First-principles data

dissociation of adsorbed SiH<sub>2</sub>CH<sub>2</sub>CHCH<sub>2</sub> into adsorbed SiHCH<sub>2</sub>CHCH<sub>2</sub> and an adsorbed H atom on Ni-terminated δ-Ni<sub>2</sub>Si(100) (axes b < a < c) was studied in rev-vdW-DF2 (remark: this method missed its lab check; the top lies below the separated reactants or products), where its transition-state energy relative to the adsorbed reactant equals 0.40 eV. EtSH adsorbed on hydroxylated monoclinic ZrO2(-111), with 4.5 bridging OH per nm² (coverage 0.75 per nm², intact) was studied in HSE06-D3//r²SCAN+rVV10 (remark: not checked against measurements; at best metastable, as a reacted form is lower in r2SCAN+rVV10), where its ΔE<sub>ads</sub> (negative means binding) equals -1.05 eV. Within ωB97M-V with measured sublimation enthalpies, the reaction Ir(MeCp)(chd)(g) → Ir(s) + chd(g) + cyclo[C(CH2)CHCHCHCH](g) + 1/2 H2(g) (chd: 1,3-cyclohexadiene) (remark: this method missed its lab check) is found to have a reaction enthalpy ΔH at T = 298 K of 1.12 eV. Within HSE06 on r²SCAN geometries, a Zn atom (bonded to 4 O; 3.02 Å from the defect) at interstitial H (charge +1; as a hydroxyl; nearest metals Zn at 2.4 Å, Zn at 2.4 Å, Zn at 2.5 Å, Zn at 2.9 Å and Zn at 2.9 Å) in indium zinc oxide (amorphous, 1 In per 3 Zn) (remark: such values missed their lab check; a learned potential made the glass) is found to have a ⁶⁷Zn quadrupolar coupling constant C_Q of 20.7 MHz. SiHCl3 adsorbed on a free monolayer of MoS2, with one top S in 16 missing (coverage 0.72 per nm², intact) was studied in r²SCAN+rVV10, where its shortest adsorbate-surface Cl(ads)···S(surf) contact (non-bonded) equals 3.71 Å, its maximum change in Si–Cl bond length upon adsorption equals 0.004 Å and its maximum change in Si–H bond length upon adsorption equals 0.000 Å. An H atom (neighbours Ga at 1.68 Å (which has 4 O), Ga at 1.68 Å (4 O); nearest O at 2.39 and 2.55 Å) at an O vacancy holding one H (charge 0; as H on metal; the missing O was bonded to 3 Ga; nearest metals Ga at 1.5 Å, Ga at 2.0 Å, Ga at 2.7 Å, Zn at 2.8 Å and Zn at 3.4 Å) in amorphous Ga-Zn oxide (Ga:Zn = 2:1) was studied in LAK on r²SCAN geometries (remark: a learned potential made the glass; this form is never the stable one in HSE06), where its s-orbital spin population in the atom's PAW sphere equals 0.002 electrons. Within HSE06 on r²SCAN+rVV10 geometries, sphalerite-type GaN with B occupying 12.5% of the cation sublattice (zero stress, one Ga<sub>42</sub>B<sub>6</sub>N<sub>48</sub> special quasirandom structure (SQS)) (remark: this method missed its lab check) is found to have a calculated energy band gap (counting any defect levels) of 3.44 eV. Within HSE06 on r²SCAN geometries, an H on metal at an O vacancy holding one H (charge +1) in amorphous In-Ga-Zn-O (In:Ga:Zn = 1:3:2) (remark: such values missed their lab check, which had only other elements; a learned potential made the glass) is found to have an arithmetic mean of the ²H C_Q magnitudes at 17 sites of 0.063 MHz, a magnitude of the ²H NQCC C_Q, lowest of 17 sites of 0.033 MHz, a largest ²H NMR quadrupolar coupling magnitude C_Q in a set of 17 sites of 0.091 MHz, a site-to-site variation in the absolute ²H quadrupole coupling constant C_Q (1σ, 17 sites) of 0.014 MHz, a size of the quadrupole coupling C_Q of ²H (mean over the 4 sites where it's bonded to 2 Ga) of 0.068 MHz and a size of the quadrupole coupling C_Q of ²H (mean over the 4 sites where it's bonded to 1 Ga and 1 Zn) of 0.078 MHz. Within rev-vdW-DF2//r²SCAN+rVV10, the etch step (*O)3SiCl + HF(g) + H2O(g) → (*O)3SiF + HCl(g) + H2O(g) (HF replacing Cl, with H2O as the proton's relay) on OH-terminated SiO<sub>2</sub>(101) (α-cristobalite, single silanols, 4.9 OH nm⁻²) (1.63 nm² supercell) (remark: not checked against measurements) is found to have an energy of co-adsorption of both molecules prior to reaction (exothermic negative) of -1.24 eV, a ΔE (separated reactants → separated products) of -0.36 eV and an energy of the separated products relative to the separated reactants for the best site found of -0.46 eV. Within rev-vdW-DF2//r²SCAN+rVV10, the reaction Ru(tmm)(CO)3 → Ru(tmm)(CO)2* + CO* (Ru(tmm)(CO)3 = tricarbonyl(trimethylenemethane)ruthenium) at a full inhibitor layer of N,N-dimethylaniline (bound by PhNMe2 → C8H10N* + ½ H2; 1.9 per nm²), less one molecule per cell, on clean ruthenium (0001) surface (1.57 nm² surface unit cell) (remark: not checked against measurements) is found to have an E<sub>TS</sub> relative to the separated reactants of -3.62 eV, an E<sub>TS</sub>(inhibited) − E<sub>TS</sub>(uninhibited), each at its best site of -0.28 eV and a reaction energy with the products still adsorbed, referenced to the separated reactants of -3.82 eV. interstitial H in amorphous In-Zn-O with an In/Zn atomic ratio of 1/5 (mean value over samples) was studied in r²SCAN + transition-state theory (remark: a learned potential made the glass; the activation energy is too high, to judge by measurements), where its effective activation energy of defect diffusion, charge state +1, 100 to 400 °C equals 1.09 eV. Within rev-vdW-DF2//r²SCAN+rVV10, the reaction Ga* + 3 F* + 2 SiI4(g) → Ga vacancy + GaFI2(g) + 2 SiFI3(g) at a top Ga atom (originally bonded to 3 F and 2 O) on fluorinated β-Ga<sub>2</sub>O<sub>3</sub>(010) with 11.6×10¹⁴ F/cm² (surface unit cell of 1.37 nm²) (remark: r2SCAN+rVV10 missed its lab check on which materials etch; the surface is metastable, as it has a lower form) is found to have a total reaction energy per atom removed of 1.79 eV. A vacant Cu site in CuAl (C2/m) (unit cell angle β = 125°) was studied in r2SCAN meta-GGA (remark: this method missed its lab check on diffusion in compounds; the path runs obliquely to this direction), where its c-axis migration barrier equals 1.47 eV and its Q∥c (formation plus migration), stoichiometric crystal at 300 °C equals 1.88 eV. Within RPBE, interstitial O at the asymmetric 40.5° grain boundary (5 -14 3)/(-5 -13 6) (Σ23) in bcc Mo (site ranked 8 of 86 from the most stable by a learned potential, 0.66 solute atoms per nm²) (remark: not checked against measurements) is found to have an energy change on moving the solute from its most stable site in bulk Mo to this site (negative if bound) of -2.02 eV. Within r2SCAN meta-GGA, an O atom (bonded to 1 Ga and 2 Zn; to 1 In, 1 Ga and 2 Zn without the defect; 2.41 Å from the defect) at interstitial H (charge -1; as a hydroxyl; nearest metals Ga at 2.4 Å, Zn at 2.5 Å, Ga at 3.1 Å, Ga at 3.6 Å and Zn at 3.6 Å) in a-InGaZnO<sub>4</sub> (low density, 5.24 g/cc) (remark: such values missed their lab check; a learned potential made the glass; it may ionize in a larger cell; metals trap two of the electrons, and in HSE06 such forms are almost never as stable as charge +1; includes a lasting rearrangement of the glass; the sign means little, as η is near 1) is found to have a C_Q (e²qQ/h) of ¹⁷O of -4.94 MHz and a quadrupole asymmetry parameter η of 0.95. Within harmonic free energies on r²SCAN+rVV10//rev-vdW-DF2, a layer of atomically adsorbed chlorine on the (010) face of NiSi terminated by Ni and Si (indexed with b < a < c) (1.16 nm² surface supercell) (remark: not checked against measurements; rough, and ignores reactions) is found to have an equilibrium surface coverage at 200 °C under 10 Pa of Cl<sub>2</sub> of 10.4 per nm², an equilibrium surface coverage at 300 °C under 10 Pa of Cl<sub>2</sub> of 10.4 per nm² and an equilibrium surface coverage at 400 °C under 10 Pa of Cl<sub>2</sub> of 10.4 per nm². the reaction W(N(CH3)2)* → W(CH3NCH2)* + H* on W(110) was studied in harmonic transition-state theory on RPBE//rev-vdW-DF2, where its log10(k<sub>1</sub>/s⁻¹), forward step, T = 200 °C equals 8.3, its log10(k<sub>1</sub>/s⁻¹), forward step, T = 300 °C equals 9.2, its log10(k<sub>1</sub>/s⁻¹), forward step, T = 400 °C equals 9.8 and its log10 of the backward rate constant in site⁻¹ s⁻¹ at 300 °C and unit coverages equals 3.5. Within RPBE//rev-vdW-DF2, the reaction CH3CCHC(CH3)O* → CH3CCHCCH3* + O* on Al/Rh-terminated RhAl(110) (remark: not checked against measurements) is found to have a ΔE of reaction with adsorbates at infinite separation of -0.26 eV. the reactant complex of the gas-phase reaction Ru(cymene) + Si(NH2)4 → RuH(NHSi(NH2)3)(cymene) (triplet; second reactant: a molecular model of an amino group; surface modeled: silicon nitride; cymene: p-cymene) was studied in PBE0-D3(BJ)//ωB97X-D3(BJ) (ωB97X-V for some structures) (remark: not checked against measurements), where its ΔH_298 with respect to the isolated reactants equals -113.1 kJ mol⁻¹. Within transition-state theory on rev-vdW-DF2//r²SCAN+rVV10, the reaction SiH2Cl* + H* → SiH2* + HCl(g) (elimination from an adsorbed fragment; the group's Cl leaves with the other site's H) at the two atoms of one dimer (Ge-SiH2Cl and Ge-H) on H-terminated Si(001)-(2×1) except at the reaction site (surface cell area 2.36 nm²) (remark: not checked against measurements; a lower path may exist) is found to have a log10 of the rate coefficient in s⁻¹ for crossing the barrier from the path's starting point at 400 °C of -5.3, a log10 of the rate coefficient in s⁻¹ for crossing the barrier from the path's starting point at 600 °C of -0.9, a log10 of the rate coefficient in s⁻¹ for crossing the barrier from the path's starting point at 800 °C of 1.8 and a log10 of the rate coefficient in s⁻¹ for crossing the barrier from the path's starting point at 1000 °C of 3.7. The band of the Si-H stretch of SiH bonded to three Si (one mode per cell) at the reacting site before the step Si-H* + HfCl4 → Si-Cl* + HfHCl3 on Si(100)-(2×1) with the dangling bond of each dimer atom saturated by H (1.2 nm² supercell) was studied in GGA-PBEsol (remark: not checked against measurements), where its absolute IR intensity A per cell (E-field perpendicular to the surface) equals 13 km/mol. gaseous SnH2Br2⁻ (doublet, anion of: dibromodihydridotin) was studied in ωB97X-D3(BJ), where its Hirshfeld atomic charge of Sn equals 0.13 e, its Hirshfeld partial charge on each hydrogen atom equals -0.12 e, its Hirshfeld partial charge on each bromine atom equals -0.44 e, its Hirshfeld atomic spin population of tin equals 0.56, its spin population (Hirshfeld) of each hydrogen atom equals 0.05 and its spin population (Hirshfeld) of each bromine atom equals 0.17. the reaction BC* → B* + C* on Al/Sc-terminated Al3Sc(111) was studied in harmonic transition-state theory on rev-vdW-DF2 (remark: this method missed its lab check on barriers), where its log10(k<sub>1</sub>/s⁻¹), forward step, T = 200 °C equals 2.4, its log10(k<sub>1</sub>/s⁻¹), forward step, T = 300 °C equals 4.2 and its log10(k<sub>1</sub>/s⁻¹), forward step, T = 400 °C equals 5.5. Within r2SCAN meta-GGA, C at a vacancy trap on the N sublattice of TaN (P-6m2) (carbon with 6 Ta in its first coordination shell) is found to have a shortest C-Ta interatomic distance of 2.22 Å and a distance from C to the nearest ideal N lattice site (vacant) of 0.00 Å. An O atom (neighbours Zn at 2.00 Å (which has 4 O), Zn at 2.00 Å (4 O), Zn at 2.05 Å (4 O), In at 2.13 Å (3 O); 4.17 Å from the defect) at an O vacancy holding one H (charge 0; as H on metal; the missing O was bonded to 3 Zn; nearest metals Zn at 1.6 Å, Zn at 1.7 Å, Zn at 2.8 Å, Zn at 3.1 Å and In at 3.2 Å) in indium zinc oxide (amorphous, 1 In per 2 Zn) was studied in r2SCAN meta-GGA (remark: not checked against measurements; a learned potential made the glass; this form is never the stable one in HSE06), where its ¹⁷O isotropic hyperfine coupling constant equals -34.8 MHz, its ¹⁷O hyperfine coupling A<sub>xx</sub> (smallest-magnitude principal value) equals -21.7 MHz, its intermediate-magnitude principal value of the ¹⁷O hyperfine tensor equals -21.9 MHz and its ¹⁷O hyperfine tensor eigenvalue of greatest magnitude equals -60.8 MHz. HfCl4 adsorbed on a full inhibitor layer of (dimethylamino)trimethylsilane (bound by SiMe3(NMe2) + H* → SiC3H9* + C2H7N; 2.7 per nm²) on amorphous Al<sub>2</sub>O<sub>3</sub> with 7.2 OH/nm² (1.11 nm² surface unit cell) was studied in transition-state theory on HSE06-D3(BJ)//r²SCAN+rVV10 (remark: not checked against measurements; one patch of a glass that a learned potential made; the slab has a lower form; with estimated vibrations), where its Arrhenius activation energy E<sub>a</sub>,des for desorption of the intact molecule, T = 250 °C equals 0.93 eV, its common logarithm of k<sub>des</sub> in s⁻¹ for the molecularly adsorbed species leaving intact at 150 °C equals 7.5, its common logarithm of k<sub>des</sub> in s⁻¹ for the molecularly adsorbed species leaving intact at 250 °C equals 9.7 and its common logarithm of k<sub>des</sub> in s⁻¹ for the molecularly adsorbed species leaving intact at 350 °C equals 11.1. near-interface trivalent silicon (two Si back bonds, one O back bond), HfO<sub>2</sub> on Si(001) (0.4 Å into the Si from interface 1, the upper (001) face of Si against HfO2, total charge 0, reaction: Si• + H2 → Si-H + H) was studied in LC-ωPBE (remark: one path at one site in one model; the released atom ends up bonded, not free; an end point may not be fully relaxed; more than one step, with one saddle converged; the same calculation in HSE06 missed its lab check), where its E<sub>TS</sub> − E(DB⁰) − E(H<sub>2</sub>, gas) equals 0.95 eV. Within ωB97M-V//ωB97X-D3(BJ), gaseous Co(SiH3)Cp is found to have a ground-state spin multiplicity (2S+1) of 4. The reaction In* + 3 F* + 2 SiCl4(g) → In vacancy + InFCl2(g) + 2 SiFCl3(g) at a top In atom (originally bonded to 6 F) on InF<sub>3</sub>(01-12) slab (surface unit cell of 1.17 nm²) was studied in HSE06-D3(BJ)//r²SCAN+rVV10 (remark: r2SCAN+rVV10 missed its lab check on which materials etch), where its total reaction energy per atom removed equals 2.57 eV. Within LAK on r²SCAN geometries, an O atom (bonded to 2 Ga and 2 Zn; to 2 Ga and 1 Zn without the defect; 3.69 Å from the defect) at interstitial H (charge -1; as a hydroxyl; nearest metals Zn at 2.4 Å, Zn at 2.5 Å, Zn at 2.6 Å, Ga at 2.6 Å and Zn at 3.0 Å) in amorphous In-Ga-Zn-O (In:Ga:Zn = 1:3:6) (remark: such values missed their lab check; a learned potential made the glass; metals trap two of the electrons, and in HSE06 such forms are almost never as stable as charge +1; includes a lasting rearrangement of the glass) is found to have a C_Q (e²qQ/h) of ¹⁷O of 4.87 MHz. Zr2CS MAX phase (P63/mmc) (r2SCAN structure) was studied in HSE06 + Boltzmann transport with a constant mean free path (remark: the same calculation in r2SCAN missed its lab check; so anisotropic that a polycrystal's value can lie far from the mean), where its weak-field ordinary Hall coefficient at 295 K with the magnetic field along the a axis equals -22.2 ×10⁻¹⁰ m³/C, its 295 K low-field ordinary Hall coefficient (B along c, electrons negative, holes positive) equals -9.03 ×10⁻¹⁰ m³/C and its directionally averaged low-field Hall coefficient R<sub>0</sub> at T = 295 K equals -17.8 ×10⁻¹⁰ m³/C. Within r2SCAN meta-GGA, interstitial C at the coincidence interface of C54 TiSi2(001) with Si-terminated 3C-SiC(111) (solute coverage of one atom per 0.59 nm², surface unit cells matched 3:7, relative rotation 10.7°, 1.6% and 1% strain on SiC, a < b < c setting) (remark: this method missed its lab check; an idealized interface, with no sites tried inside the SiC; includes a transfer of charge that parted faces wouldn't have) is found to have a Rice-Wang change in work of separation per solute atom, solute on the SiC fracture surface (negative if embrittling) of 0.90 eV and a change in ideal work of separation per unit area on solute segregation, solute remaining on the SiC surface of 0.24 J m-2.